formula	symmetry	system	functional	remark	result
H atom transfer from adsorbed SiHF₃ to the Si-terminated (112) surface of tetragonal WSi₂, leaving SiF₃*	-	-	rev-vdW-DF2	not checked against measurements	reaction energy for separately adsorbed reactants and products -1.08 eV
bare TiC(100) surface	-	recoil ejection of C from the surface, T = 0 K, cell area A = 0.75 nm², outward recoil ⊥ surface, outermost C bound to 5 substrate Ti atoms	r2SCAN	-	mean length of its C-Ti bonds to the surface (before the kick) 2.17 Å; pre-kick Bader charge of the kicked C -1.69 e; mean Bader charge ⟨q_Ti⟩ of its bonding partners before the recoil 1.72 e
amorphous In-Zn oxide (In:Zn = 1:3)	-	11 O atoms (those within 4 Å of the defect) at an O vacancy holding one H (charge +1; as H on metal; the missing O was bonded to 2 In and 1 Zn; nearest metals Zn at 1.8 Å, In at 2.1 Å, Zn at 2.7 Å, In at 2.7 Å and Zn at 2.9 Å)	r2SCAN	not checked against measurements; a learned potential made the glass; includes a lasting rearrangement of the glass; without the cell's charged background, about 0.2 eV higher per unit of positive charge	average initial-state O 1s core-level binding energy shift relative to the same atoms in the defect-free structure 0.06 eV
Nb substituting for Hf at the 180° domain wall on (010) in ferroelectric orthorhombic (Pca2_1) HfO₂	-	DW type: tetragonal pattern conserved with no polar-layer offset, charge: +1, defect position in nonpolar parent cell: (0, 0, 0), DW area per defect: 53 Å²	r²SCAN+rVV10	-	distance from Nb to its nearest bonded neighbor at the lowest-energy domain-wall site 1.90 angstrom; Bader atomic charge of Nb in the minimum-energy configuration at the domain wall 2.89 e; distance from Nb to its nearest bonded neighbor in the preferred domain 1.90 angstrom; AIM charge of Nb (Bader partitioning) in the domain of lowest energy 2.89 e
diamond cubic silicon	-	point defect Tiᵢ, charge +2, spin 1, about C3v symmetry, nucleus: Si with 4 Si at 2.35 to 2.36 Å, 4.51 Å from the atom with the most spin, mean of 6 alike	r²SCAN on HSE06 geometries	-	atomic spin population (Voronoi partitioning) 0.004 electrons
1,3-dimethylimidazol-2-ylidene adsorbed on Co(0001), with a full layer of H in fcc hollows	-	non-dissociative adsorption, θ = 1.19 nm⁻²	vdW-DF2	not checked against measurements; at best metastable, as a reacted form is lower in r2SCAN+rVV10; a bond of the surface opens	binding energy to the surface (negative if bound) -0.69 eV
amorphous InGaZnO₄ (a-InGaZnO₄)	-	In atom (bonded to 5 O; 2.85 Å from the defect) at interstitial H (charge -1; as a hydroxyl; nearest metals Zn at 2.4 Å, Zn at 2.6 Å, In at 2.8 Å, In at 2.8 Å and In at 2.9 Å)	HSE06 on r²SCAN geometries	such values missed their lab check, which had only other elements; a learned potential made the glass; it may ionize in a larger cell; metals trap two of the electrons, and in HSE06 such forms are almost never as stable as charge +1	¹¹⁵In quadrupolar coupling constant C_Q -293 MHz
sapphire (aluminum oxide)	-	point defect C_{O}, charge +2, atom: C with 2 O at 1.54 to 1.60 Å and 3 Al at 2.02 to 2.14 Å, part of the defect	PBEsol ΔSCF on r²SCAN geometries	such values missed their lab check; less sure, as charge may have moved towards the hole	ΔEB(C 1s) relative to C_Al (q = +1) -4.51 eV
gaseous Co(thd)3	-	thd: 2,2,6,6-tetramethyl-3,5-heptanedionato	PBE0-D3(BJ)	-	μ 0.39 D; energy of the highest-lying occupied molecular orbital -6.27 eV; calculated ΔE_HOMO-LUMO 5.23 eV; zero-point correction 2235.7 kJ mol⁻¹; standard absolute molar entropy, 298 K 1077 J/(mol K); calculated harmonic wavenumber of the strongest IR absorption band 1642 cm^-1
gaseous SiCl4	-	-	PBE0-D3(BJ)	-	R(Si-Cl) 2.02 angstrom
Al₃Ru₂	I4/mmm, #139	(101)-oriented single crystal, current direction [010], completely diffuse boundary scattering at the surfaces	r²SCAN + a Boltzmann size-effect model	not checked against measurements; its bulk resistivity comes from a calculation that missed its lab check	film resistivity ρ at t = 5 nm, T = 295 K 15.0 micro-ohm cm; film resistivity ρ at t = 10 nm, T = 295 K 11.0 micro-ohm cm; film resistivity ρ at t = 20 nm, T = 295 K 8.68 micro-ohm cm
surface reaction CH₃C(N)CH₂O_ads → CH₃C(CH₂)N_ads + O_ads on single-crystal Cu(111)	-	-	r²SCAN+rVV10//rev-vdW-DF2	not checked against measurements	reaction energy for separately adsorbed reactants and products 0.37 eV
methylated a-SiO₂ representing SiOCH, with surface densities of 2.8 nm⁻² for Si-CH₃ and 1.4 nm⁻² for OH	-	tricarbonyl(1,3-cyclohexadiene)ruthenium adsorbed on a full inhibitor layer of (dimethylamino)trimethylsilane (bound by SiMe3(NMe2) + H* → SiC3H9* + C2H7N; 0.7 per nm²), cell footprint 1.45 nm²	transition-state theory on r²SCAN+rVV10	not checked against measurements; one patch of a glass that a learned potential made; the slab may have a lower form; with estimated vibrations	Arrhenius activation energy of molecular desorption at 250 °C 0.53 eV; lg(A/s⁻¹) for desorption of the undissociated molecule, T = 250 °C 18.1; lg(k_des/s⁻¹), molecular desorption, T = 150 °C 11.7; lg(k_des/s⁻¹), molecular desorption, T = 250 °C 12.9
amorphous oxide with a metal composition of In:Ga:Zn = 1:1:2	-	O atom (neighbours Ga at 1.82 Å (which has 4 O), Zn at 1.89 Å (3 O), In at 2.11 Å (6 O)), defect-free quenched configuration #4, spectral broadening 1 eV, measured ZnO peak used as the energy calibration standard	LAK with a full core hole on r²SCAN geometries	not checked against measurements; a learned potential made the glass	maximum cross-section σ_max of the 1st of 3 O K-edge absorption peaks 0.85 Mb; σ_abs at O K-edge peak 2 of 3 0.68 Mb; σ_peak (O K-edge XAS, peak 3 of 3) 0.77 Mb
GeSi3	P-4m2	vanadium (V, which isn't a vacancy) on Ge's site, an ordered alloy	DD-RSH-CAM	this charge state isn't settled	minimum V–Si interatomic distance in charge state +1 2.50 angstrom; V dopant offset from the lattice site at q = +1 0.15 angstrom; minimum V–Si interatomic distance in charge state -1 2.45 angstrom; V dopant offset from the lattice site at q = -1 0.04 angstrom
surface reaction HCO_ads → CO_ads + H_ads on single-crystal Rh(211)	-	-	rev-vdW-DF2	not checked against measurements	reaction energy for separately adsorbed reactants and products -0.99 eV
NiCp adsorbed on Al/Ni-terminated NiAl(110) precovered with 3.2 I per nm²	-	0.94 nm² cell	optB88-vdW//rev-vdW-DF2	the same calculation in rev-vdW-DF2 missed its lab check on clean surfaces	formation energy (reference species: Ni(s), CH₄(g), H₂(g)) 4.73 eV; change in adsorption energy relative to the clean surface (positive = weaker binding) -0.20 eV
gaseous HfS⁻	-	doublet, anion of: hafnium monosulfide	ωB97X-D3(BJ)	-	R_Hf–S 2.257 angstrom
octafluorocyclobutane adsorbed on AlN(0001), with NH2 on three in four of the top Al atoms and NH3 on the rest	-	non-dissociative adsorption, θ = 1.00 nm⁻²	r²SCAN+rVV10	not checked against measurements; the slab has an unscreened polarization field	binding energy to the surface (negative if bound) -0.40 eV
wurtzite gallium nitride	P6₃mc, #186	migration of the Zr_{Ga}–V_{Ga} pair, path: the lowest for long-range travel, charge -2	r2SCAN	a rival form or path lies close; not checked against measurements	lowest eigenvalue of the saddle-point elastic dipole tensor relative to the orientation-averaged ground state (positive for lattice expansion) -3.3 eV; intermediate principal value of the saddle-point elastic dipole tensor relative to the orientation-averaged ground state (positive = expansive) 1.1 eV; maximum eigenvalue of the elastic dipole difference P_saddle − ⟨Pgs⟩, with ⟨ ⟩ the average over orientations (positive = expansive) 15.3 eV
hexagonal wurtzite AlN with a cation-site Si fraction of 8.33% and an anion-site C fraction of 8.33%	-	0 GPa, Al₄₄Si₄C₄N₄₄ quasirandom supercell, single configuration	r²SCAN+rVV10	-	effective coordination number of C 3.8; mean bond length around C 1.883 angstrom
the gas-phase dissociation SiCl2BrI⁺ → SiClBrI + Cl⁺	-	-	ωB97M-V//ωB97X-D3(BJ)	not checked against measurements	energy of dissociation at 0 K 7.76 eV
SiICH₂CHCH₂* → CH₂CHCH₂* + SiI* over Ni-terminated δ-Ni₂Si (100) (b < a < c)	-	-	harmonic transition-state theory on RPBE//rev-vdW-DF2	the saddle has no imaginary mode on a rigid slab; an earlier saddle may be higher	log10 k_fwd (s⁻¹) at 200 °C 4.6; log10 k_fwd (s⁻¹) at 300 °C 6.1; log10 k_fwd (s⁻¹) at 400 °C 7.2
[Si(C₆H₅O₂)₂(OH)₂] in water	-	tetrahedral, singlet, ligand bound by 2 phenolic O, protonated at phenolic O ×2; ligand, in any protonation state: catecholate	ωB97M-V/SMD//B3LYP-D4 with 12 explicit outer waters	-	total intrinsic atomic orbital (IAO) charge on the outer waters 0.12 e
amorphous HfO₂ film surface with an areal OH density of 6.7/nm²	-	MoF6 adsorbed, cell footprint 1.19 nm²	rev-vdW-DF2//r²SCAN+rVV10	not checked against measurements; includes a rearrangement of the surface; one patch of a glass that a learned potential made	molecular adsorption energy (negative if bound) -2.10 eV
gas-phase dissociative ionization e⁻ + MoCpMe2 → MoCpMe + CH3⁺ + 2 e⁻	-	-	r²SCAN-D4//ωB97X-D3(BJ)	not checked against measurements; a ground state's spin is unsure	thermochemical threshold at 0 K 12.39 eV
zinc-blende GeSi	F4̄3m, #216	point defect H_{Ge}	G0W0 from r²SCAN + r²SCAN relaxation energies	a charge may not be stable; not converged with the cell's size; not checked against measurements	donor level (0/+1) above Ev 0.20 eV; double acceptor level (−2/−1) above Ev 1.02 eV
SiI(CH₃)₂ on the (110) surface of molybdenum	-	-	RPBE//rev-vdW-DF2	the same calculation in rev-vdW-DF2 missed its lab check; some starts fell apart, so it may be short-lived	formation energy relative to CH₄(g), SiH₄(g), HI(g) and H₂(g) 0.98 eV
amorphous oxide with a metal composition of In:Ga:Zn = 1:3:6	-	O atom (neighbours Zn at 1.82 Å (which has 4 O), Zn at 1.89 Å (4 O), Zn at 1.91 Å (4 O); 2.63 Å from the defect) at an O vacancy (charge +2; the missing O was bonded to 1 Ga and 2 Zn; nearest metals Zn at 1.9 Å, Ga at 2.4 Å, Zn at 2.5 Å, Ga at 2.8 Å and Zn at 3.6 Å), broadened by 1 eV, energy scale aligned to the experimental peak of ZnO	LAK with a full core hole on r²SCAN geometries	such values missed their lab check; a learned potential made the glass	O K-edge XANES peak energy (peak 5 of 5) 542.9 eV
B substituting for Si at the (101) twin boundary in C54 TiSi2	-	2.49 solute atoms per nm², with a the shortest axis and c the longest	LAK + Landauer transport	the same calculation in r2SCAN missed its lab check on pure metals' clean boundaries; may not be converged	change in specific resistance relative to the clean grain boundary -0.038 fΩ m²; area-specific resistance 0.926 fΩ m²; ⟨R⟩, average electron reflection probability 37.5 %; areal Landauer conductance 0.4046 ×10¹⁵ S/m²
gas-phase ion-pair formation e⁻ + Hf(OMe)4(NHMe2) → Hf(OMe)4⁻ + HNMe2⁺ + e⁻	-	-	r²SCAN-D4//ωB97X-D3(BJ)	not checked against measurements	thermochemical threshold at 0 K 9.31 eV
cubic BAs	F-43m	W on B's site	DD-RSH-CAM	-	emission bandwidth at room temperature for hole capture by a center of charge -1 0.18 eV